[DD-PBE0 on HSE06 geometries] rutile stannic oxide in P42/mnm, v_{Sn} defect, charge -1, spin 1/2, about C1 symmetry, nucleus: Sn with 6 O at 2.04 to 2.09 Å, 4.13 Å from the atom with the most spin (remark: the state is in doubt; the isotropic part lacks core polarization): isotropic ¹¹⁹Sn hyperfine coupling a = 19.4 MHz, axial ¹¹⁹Sn hyperfine coupling b (A∥ = a + 2b) = -1.63 MHz